Simulation summary

Crystal	Symmetry	System	Functional	Remark	E_surf [J/m^2]
TaRu2In	Fm-3m	(110) surface, 6.7 Å film	BEEF-vdW	-	2.1
Ru2AuAl3	P4/mmm	(110) face, film thickness 8.7 Å	DFT-PBEsol	-	1.9
K2MnCl4Br2	I4/mmm	(101) surface, 11.3 Å film	DFT (r2SCAN)	-	0.1
LaIrAl	Pnma	(010) face, film thickness 6.4 Å	DFT-PBEsol	-	1.3
Hf4SbAs2P	P-6m2	(11-20) surface, 5.6 Å film	MACE-MPA-0 (machine-learned potential)	-	1.3
NaCdSbS3	C2/c	(001) face, film thickness 16.5 Å	DFT-PBEsol	-	0.1
MgCoAs	Pnma	(010) face, film thickness 7.9 Å	HISS	doubtful: it includes the strain energy of another functional's geometry	1.2
ReB2-type RuB2	P6_3/mmc	(10-10) face, film thickness 7.5 Å	SevenNet-l3i5 (machine-learned potential)	-	1.9
NbW2	P-3m1	(10-10) face, film thickness 15.6 Å	DFT-PBEsol	-	3.7
PdSnS	P2_13	(001) face, film thickness 6.1 Å	PET-OMAD-S (machine-learned potential)	-	0.7
CrSbS3	Pnma	(001) face, film thickness 18.8 Å	DFT-PBEsol	-	0.2
InAl3As3Sb	P3m1	(11-20) face, film thickness 10.4 Å	GAM	doubtful: it includes the strain energy of another functional's geometry	0.4